Calculated properties

With DFT-r2SCAN, we obtain for Ag1 N1 Ni1 Sr2 [No. 123] a modulus of the nickel nuclear quadrupole coupling e²Qq/h of 6.90 MHz, a Ni NQR frequency ν_NQR (highest line) of 3.45 MHz, an Ag-site Vzz of -5.08 ×10²¹ V/m², an EFG asymmetry (Ag) of 0.00, a N-site Vzz of -1.43 ×10²¹ V/m² and an EFG asymmetry (N) of 0.00. With DFT-r2SCAN, we obtain for Fe1 Hf2 Ta1 [No. 123] a modulus of the tantalum nuclear quadrupole coupling e²Qq/h of 317 MHz, a Ta NQR frequency ν_NQR (highest line) of 68.0 MHz, a Fe-site Vzz of 0.37 ×10²¹ V/m² and an EFG asymmetry (Fe) of 0.00. Calculations on NaSr3RuO6 [R-3c] with DFT-r2SCAN yield a modulus of the strontium nuclear quadrupole coupling e²Qq/h of 46.5 MHz, a Sr NQR frequency ν_NQR (highest line) of 7.69 MHz, a Ru-site Vzz of -0.061 ×10²¹ V/m², an EFG asymmetry (Ru) of 0.00, a modulus of the ruthenium nuclear quadrupole coupling e²Qq/h of 0.674 MHz and a Ru NQR frequency ν_NQR (highest line) of 0.202 MHz. With r²SCAN+rVV10, we obtain for AuAlS2 [Pccm] a modulus of the sulfur nuclear quadrupole coupling e²Qq/h of 8.38 MHz and a S NQR frequency ν_NQR (highest line) of 4.69 MHz. Calculations on As1 B1 Ca1 F10 [No. 62] with DFT-r2SCAN yield a modulus of the boron nuclear quadrupole coupling e²Qq/h of 0.061 MHz, a B NQR frequency ν_NQR (highest line) of 0.032 MHz, an As-site Vzz of -4.22 ×10²¹ V/m², an EFG asymmetry (As) of 0.02, a modulus of the arsenic nuclear quadrupole coupling e²Qq/h of 31.7 MHz and an As NQR frequency ν_NQR (highest line) of 15.9 MHz. Calculations on ScHf2Pd3 [P4/mmm] with DFT-r2SCAN yield a modulus of the hafnium nuclear quadrupole coupling e²Qq/h of 150 MHz and a Hf NQR frequency ν_NQR (highest line) of 32.2 MHz. With r²SCAN+rVV10, we obtain for Br1 Cl1 Zn1 [No. 36] a modulus of the bromine nuclear quadrupole coupling e²Qq/h of 201 MHz, a Br NQR frequency ν_NQR (highest line) of 105 MHz, a Cl-site Vzz of -11.6 ×10²¹ V/m², an EFG asymmetry (Cl) of 0.98, a modulus of the chlorine nuclear quadrupole coupling e²Qq/h of 22.9 MHz and a Cl NQR frequency ν_NQR (highest line) of 13.1 MHz. With r²SCAN+rVV10, we obtain for Sb1 Se3 Ti1 [No. 62] a modulus of the antimony nuclear quadrupole coupling e²Qq/h of 281 MHz and a Sb NQR frequency ν_NQR (highest line) of 83.3 MHz. Calculations on Pt2 Ru1 Ta1 [No. 123] with DFT-r2SCAN yield a modulus of the ruthenium nuclear quadrupole coupling e²Qq/h of 35.4 MHz and a Ru NQR frequency ν_NQR (highest line) of 10.6 MHz. With DFT-r2SCAN, we obtain for Ga1 Mg1 Sr2 [No. 123] a modulus of the magnesium nuclear quadrupole coupling e²Qq/h of 1.01 MHz, a Mg NQR frequency ν_NQR (highest line) of 0.304 MHz, a Ga-site Vzz of -2.78 ×10²¹ V/m², an EFG asymmetry (Ga) of 0.00, a modulus of the gallium nuclear quadrupole coupling e²Qq/h of 11.5 MHz and a Ga NQR frequency ν_NQR (highest line) of 5.75 MHz. With r²SCAN+rVV10, we obtain for Cs1 I6 K2 Sb1 [No. 146] a modulus of the antimony nuclear quadrupole coupling e²Qq/h of 5.31 MHz and a Sb NQR frequency ν_NQR (highest line) of 1.59 MHz. Calculations on TaCoAl5 [P4/mmm] with DFT-r2SCAN yield a modulus of the cobalt nuclear quadrupole coupling e²Qq/h of 29.9 MHz and a Co NQR frequency ν_NQR (highest line) of 6.40 MHz.